Simulation summary

r2SCAN+SOC predicts that Ga2Ag7Au2(010) surface (C2/m) (8.0 Å film) (remark: doubtful: it includes the strain energy of another functional's geometry) has a surface energy of 1.13 J/m2.